First-principles data

Formula; Symmetry; Functional; Remark; Result
GaLi2Pt; F-43m; r²SCAN; -; "density of states N(E) averaged over approximately EF ± 0.2 eV 0.322 states/eV per atom; mean Fermi velocity ⟨vF⟩ 9.107 10⁵ m/s"
LiYInP2; Pmmm; LAK; doubtful: the k-mesh, or the interpolation on it, may be too coarse; density of states N(E) averaged over approximately EF ± 0.2 eV 0.260 states/eV per atom